DFT results

Crystal & Case & Functional & Remark & Result \\
\hline
bare W(100) & one impact of a neutral 25 eV He atom, incident along the normal, on a line that passes 1.46 Å from W at the top and 1.59 Å from W at the top, slab at 0 K, depths below the host's highest atom, negative above it & r2SCAN molecular dynamics & one trajectory, not a mean & kinetic energy of the slab (at 0.4 fs) 0.00 eV; kinetic energy of the slab (at 2.3 fs) 0.00 eV; kinetic energy of the slab (at 4.1 fs) 0.00 eV; kinetic energy of the slab (at 6.1 fs) 0.00 eV; kinetic energy of the slab (at 8 fs) 0.00 eV; kinetic energy of the slab (at 10.2 fs) 0.04 eV \\
Si(100)-(2×1):Cl with one Cl per dimer Si atom & one impact of a neutral 15 eV Ar atom, incident along the normal, aimed at a point 0.1 Å from the middle of the widest gap between the top atoms, on a line that passes 1.90 Å from Si 1.2 Å below the top and 0.15 Å from Si 2.5 Å below the top, slab at 0 K, depths below the host's highest atom, negative above it & r2SCAN molecular dynamics & the total energy wasn't well conserved; one trajectory, not a mean & kinetic energy of the slab (at 48.4 fs) 0.50 eV; kinetic energy of the slab (at 56.6 fs) 0.58 eV; kinetic energy of the slab (at 71.4 fs) 2.59 eV; kinetic energy of the slab (at 146.4 fs) 2.80 eV; kinetic energy of the slab (at 314.4 fs) 2.22 eV; kinetic energy of the slab (at 434.4 fs) 2.10 eV \\
bare Pt(111) slab & one impact of a neutral 6.8 eV Xe atom, incident at 30° from the normal, on a line that passes 0.53 Å from Pt at the top and 0.58 Å from Pt 2.3 Å below the top, slab at 0 K, depths below the host's highest atom, negative above it & r2SCAN molecular dynamics & one trajectory, not a mean & kinetic energy of the slab (at 130.2 fs) 3.25 eV; kinetic energy of the slab (at 172.2 fs) 2.52 eV; kinetic energy of the slab (at 208.2 fs) 1.75 eV; kinetic energy of the slab (at 244.2 fs) 1.56 eV; kinetic energy of the slab (at 280.2 fs) 1.64 eV; kinetic energy of the slab (at 322.2 fs) 1.94 eV \\